DFT results

| crystal | space group | system | theory | remark | result |
|---|---|---|---|---|---|
| Mo2C (molybdenum carbide) | Pbcn | vacancy-mediated migration of Ca, on the Mo site, paired with a V_Mo, axes a < c < b | PBEsol on r2SCAN geometries | the same calculation in r2SCAN missed its lab check | activation energy of diffusion at a fixed vacancy concentration 2.56 eV |
| NiGe (nickel germanide) | Pnma | (001) slab, MnP-type structure, axes b < a < c, 17.4 Å slab, cut between atomic planes 1.00 Å apart, with Ge outermost on both sides, reconstructed in a cell of 5.31 × 6.91 Å, for the outermost Ge atom | r2SCAN meta-GGA | - | Bader charge 0.16 e; shortest Ge-Ni distance 2.379 Å |
| Ge(110) with a monolayer of H (one on each outermost Ge atom) | - | etch step (*Ge)(*GeH)2GeH + H2(g) → (*GeH)2GeH2 + *GeH (H2 breaking the Ge-Ge back bond), supercell cross-section 1.36 nm² | r2SCAN+rVV10 | - | change in the cell's outward dipole (at the transition state, from the surface before the step) 0.25 e Å; change in the cell's outward dipole (with the products adsorbed, from the surface before the step) -0.04 e Å |
| Al | Fm-3m | randomly placed Co atoms on Al sites, 2.9 per 100 lattice sites, begun with parallel moments | LDA on PBEsol geometries | - | density of states at the Fermi level 0.40 states/(eV atom) |
| zinc-blende Si0.5Ge0.5 | - | O–P complex (O_i–P_Ge), spin-1/2 center in the ordered alloy, 0 charge state, symmetry close to Cs | r2SCAN on HSE06 geometries | this charge is never the stable one; probably depends on the cell's size; sensitive to the k-mesh | net spin on all the Ge atoms 0.25 electrons; net spin on all the O atoms 0.03 electrons; net spin on all the P atoms 0.11 electrons; net spin on all the Si atoms 0.61 electrons |
| AlN (aluminum nitride) | - | Re replacing Al (Re_Al), charge +2, spin 1, about C3v symmetry, nucleus: Al with 4 N at 1.85 to 1.97 Å, 3.05 Å from the atom with the most spin, mean of 3 alike | r2SCAN on HSE06 geometries | - | quadrupole coupling eQVzz/h of ²⁷Al 10.0 MHz; net spin on the atom (in its Voronoi cell) 0.012 electrons |
| Mo-Al compound Mo3Al | Pm-3n | V_Mo–B complex, 11 Mo and 1 Al neighbouring B, after migration of one Al from its own sublattice to that of Mo, energy to create the vacancy included, B supplied by B2H6 liberating H2, Mo removed to a pure Mo reservoir | r2SCAN meta-GGA | not checked against measurements | solution energy (without zero-point energy) 2.73 eV; solution energy (with zero-point energy) 2.33 eV |
| Ta(110) surface, no adsorbates or surface termination groups | - | reaction MoOCl4 → MoOCl3* + Cl* (dissociative adsorption), periodic surface cell, 1.23 nm² | rev-vdW-DF2//r2SCAN+rVV10 | not checked against measurements; other bonds change too | reaction energy (from the separated reactants to the product) -8.20 eV |
| Ti-Al compound TiAl | P4/mmm | suspended (111)-oriented film, 1.16 nm in thickness,, orientations relative to the four-atom cell axes, thickness of 5 atomic planes, conduction along [1-10] at 300 K | PBEsol on rescaled r2SCAN geometries | not checked against measurements | ballistic conductance per width 9.14 G₀/nm; ballistic conductance per cross-sectional area 0.616 ×10¹⁵ S/m²; ratio to the bulk's ballistic conductance per area 0.695; ratio to the bulk's conductivity (at the same constant relaxation time) 0.445; share of the ballistic conductance in the majority spin channel 48 % |
| SiH3* on Si-precovered Ni-terminated δ-Ni2Si(100) (cell axes ordered b < a < c, 13.4 Si per nm²) | - | cell cross-section 1.05 nm^2 | r2SCAN+rVV10//rev-vdW-DF2 | the same calculation in rev-vdW-DF2 missed its lab check on clean surfaces; the surface itself rearranges | formation energy (against SiH4(g) and H2(g)) -1.16 eV; change in adsorption energy from the clean surface (positive if weaker) 1.04 eV |
| Si-terminated PtSi(011) with subsurface interstitial S | - | cell axes with b < a < c, 1.3 S/nm², most stable site within the top 2.37 Å | rev-vdW-DF2 | a host atom moved far off its site; metastable, as a structure with a displaced host atom lies lower | vibrational frequency of S in the fixed host (lowest of three modes) 299 cm⁻¹; vibrational frequency of S in the fixed host (middle of three modes) 345 cm⁻¹; vibrational frequency of S in the fixed host (highest of three modes) 369 cm⁻¹ |
| the reaction Ti(N(CH3)2)3(Cp)* → Ti(cyclo[CCHCHCHCH])(N(CH3)2)3* + H* on N/Ti-terminated TiN(100) | - | - | harmonic transition-state theory on r2SCAN+rVV10//rev-vdW-DF2 | the same calculation in rev-vdW-DF2 missed its lab check on barriers | log10 of the forward rate constant in s⁻¹ (200 °C) 2.4; log10 of the forward rate constant in s⁻¹ (300 °C) 4.5; log10 of the forward rate constant in s⁻¹ (400 °C) 5.9 |
| the gas-phase silylation SiBr4 + SiHCl3 → SiBr3SiCl3 + HBr | - | - | transition-state theory with Eckart tunneling on ωB97M-V//ωB97X-D3(BJ) | not checked against measurements | log10 of the reaction probability per collision (100 °C, high-pressure limit) -44.7; log10 of the reaction probability per collision (200 °C, high-pressure limit) -36.4; log10 of the reaction probability per collision (300 °C, high-pressure limit) -31.0; log10 of the reaction probability per collision (400 °C, high-pressure limit) -27.1 |
| amorphous Ta3N5 network | - | reaction Ta-N + H2 → Ta-H + H-N of one molecule with one Ta-N bond, one representative bond of length 2.15 Å between the attacked Ta (bound to 6 N) and the departing N (bound to 4 Ta, at 77°, 103° and 163° to the bond) | transition-state theory on r2SCAN+rVV10 | not checked against measurements; a learned potential made the glass; other bonds change too; the search is unsure in glasses with a metal; the attacked bond doesn't fully break; no tunnelling or back reaction | log10 of the rate constant in s⁻¹ (once the molecule is beside the bond, 400 °C) 12.1; log10 of the rate per bond in s⁻¹ (in equilibrium with the gas at 1 bar, 400 °C) -7.8; log10 of the rate constant in s⁻¹ (once the molecule is beside the bond, 900 °C) 12.4; log10 of the rate per bond in s⁻¹ (in equilibrium with the gas at 1 bar, 900 °C) -1.9 |
| gaseous W(PH3) | - | name: (phosphine)tungsten | PBE0-D3(BJ)//ωB97X-D3(BJ) | not checked against measurements; a ground state's spin is unsure; the neutral has a lower form; this method's vertical and adiabatic electronic energies are in an impossible order, so at least one is poor | adiabatic electron affinity (the anion is rearranged) 2.17 eV |
| InGaZnO4 | P2/m | Hf on In's site next to a vacancy of Ga, with its cations ordered, on the In site with 6 O neighbours at a mean 2.19 Å, net spin 0 μB at charge +2 and 1 μB at charge +1, in a metastable form at charge +2 and +1 | HISS | the same atoms are lower as another defect; the spin is unsure; may be a broken-symmetry spin state; an unsure charge correction | mass-weighted displacement ΔQ between the charge states (+2/+1) 3.95 amu^½ Å; largest displacement of an atom between the charge states (+2/+1) 0.28 Å |
| MgO | Fm-3m | B on Mg's site next to Sc on Mg's site, charge +1, spin 1/2, about Cs symmetry, nucleus: B with 3 O at 1.53 to 1.54 Å and 3 Mg at 2.53 Å, part of the defect and with the most spin | r2SCAN on HSE06 geometries | - | quadrupole coupling eQVzz/h of ¹¹B -1.51 MHz; net spin on the atom (in its Voronoi cell) 0.658 electrons |
| monoclinic Ga2O3 | - | Hf–Be complex (Hf_Ga–Be_Ga), S = 1/2 center of charge +1 and roughly C1 symmetry, on one Ga site coordinated by 4 O at 1.84 Å on average and another by 6 O at 2.00 Å on average | DD-PBE0 on HSE06 geometries | - | net spin on all the Be atoms -0.01 electrons; net spin on all the Ga atoms -0.01 electrons; net spin on all the Hf atoms 0.00 electrons; net spin on all the O atoms 1.02 electrons |
| dissociation of adsorbed SiHCl3 into adsorbed SiCl3 and H on the O-covered, Si-terminated Mo3Si(110) surface (16.3 O nm⁻²) | - | cell cross-section 1.35 nm^2 | harmonic transition-state theory on RPBE//rev-vdW-DF2 | the surface itself rearranges; the layer rearranges into a lower form than its reference; counts from the reactant's rearranged layer; the top may be too high, as its layer is in a higher form than the reactant's; the search may have missed a lower arrangement of the layer; may include a further rebuilding of the surface; only an estimate, as no saddle converged; may be too fast, as any rise to the separated fragments isn't counted; the reactant is unbound in this method, so this means little | log10 of the forward rate constant in s⁻¹ (200 °C) -3.1; log10 of the forward rate constant in s⁻¹ (300 °C) -0.4; log10 of the forward rate constant in s⁻¹ (400 °C) 1.5 |
| low-density amorphous form of SiO2 | - | reaction Si-O + NH3 → Si-NH2 + H-O of one molecule with one Si-O bond, single site chosen for a low-energy TS and product: bond length 1.63 Å, Si under attack bound to 4 O, departing O bound to 2 Si with a bond angle of 160° | rev-vdW-DF2 on r2SCAN+rVV10 geometries | the same calculation in r2SCAN+rVV10 missed its lab check on reaction energies; the glass is a bond-switching model | reaction energy (from the free gas and the empty glass, negative if favourable) -0.04 eV |
| bare monoclinic HfO2(-111) | - | band of the skeletal bend at N bonded to two C and Hf (mixed with the skeletal bend at Hf bonded to N and six O; the lower in wavenumber of 2 such; one mode per cell) at the reacting site after the step SiMe2(NMe2)2 → SiMe2(NMe2)* + NMe2*, 1.3 nm² cell | DFT (PBEsol) | not checked against measurements; the product may have lower forms; less sure, as it couples to atoms that were held | infrared intensity (per cell, field normal to the surface) 6.5 km/mol |
| antipolar orthorhombic (Pbca) Hf0.5Zr0.5O2 with Al on 6.25% of the cation sites and Cl on 3.12% of the anion sites | - | stress-free, one quasi-random Hf15Zr15Al2O62Cl2 cell | DFT (PBEsol) | not checked against measurements | energy relative to the polar Pca21 phase 7.6 meV per formula unit |
| elementary step SiH3CH3* → CH3* + SiH3* on the Si-terminated C54-TiSi2(111) slab bearing 8.8 Br per nm² | - | cell cross-section 1.36 nm^2 | RPBE//rev-vdW-DF2 | the surface itself rearranges; an adsorbed state may be short-lived; the layer has a lower arrangement that the search missed; the search may have missed a lower arrangement of the layer; may include a further rebuilding of the surface; the layer is metastable; only an estimate, as no saddle converged; the reactant is unbound in this method, so this means little | activation barrier from the adsorbed reactant 3.25 eV |
| the reaction Zn(C2H5)2F* → Zn(C2H5)2* + F* on W(110) | - | - | r2SCAN+rVV10//rev-vdW-DF2 | this method puts whole depositions too far uphill; an adsorbate has partly split | reaction energy (each species adsorbed separately) -0.22 eV |